Calculated properties

We ran r2SCAN+rVV10 on a film of TiAl(101) on C-ended Ti₃AlC(001) and found that its work of separation (WoS) is 3.43 J/m2, its Wad (capped at 2γ_metal) is 3.43 J/m2, its θc is 48 degrees and its metal–substrate distance is 1.96 Å.
We ran r2SCAN+rVV10 on La₂SiO₅(101̄)/GaS(0001) and found that its work of interfacial separation is 0.32 J/m2, its smallest cross-interface atomic separation is 2.93 Å and its dipole-induced potential shift at the interface is 0.13 eV.
When InGaSb₂(100) [zincblende (110)]/SnO₂(110) is calculated with r2SCAN+rVV10, the work of interfacial separation is 0.95 J/m2, the smallest cross-interface atomic separation is 1.93 Å and the dipole-induced potential shift at the interface is -1.44 eV.
When MgGeN₂(010)/BiNbO₄(010) is calculated with r2SCAN+rVV10, the work of interfacial separation is 1.28 J/m2, the smallest cross-interface atomic separation is 1.92 Å and the dipole-induced potential shift at the interface is 1.73 eV.
We ran r2SCAN+rVV10 on InAs(111)A/AlSb(111)B, fit 3 and found that its work of separation (WoS) is 2.02 J/m2, its min. cross-interface atomic distance is 2.53 Å and its dipole-induced energy shift at the interface is -0.45 eV.
We ran r2SCAN+rVV10 on Fe(100)/Ni₃S₂(101̄1) and found that its work of interfacial separation is 2.86 J/m2, its smallest cross-interface atomic separation is 2.21 Å and its contact potential difference Φ(Fe) − Φ(Ni₃S₂) is -0.87 eV.
When Pm(0001)/tetragonal HfO₂(101) is calculated with r2SCAN+rVV10 (remark: this method failed a lab check: work of separation), the work of interfacial separation is 1.74 J/m2.
When a bilayer of FeOCl is calculated with r2SCAN+rVV10, the interlayer separation energy is 0.224 J/m2, the shear stiffness Ks is 18.5 GPa/nm and the gap between the layers' outermost nuclei is 2.657 Å.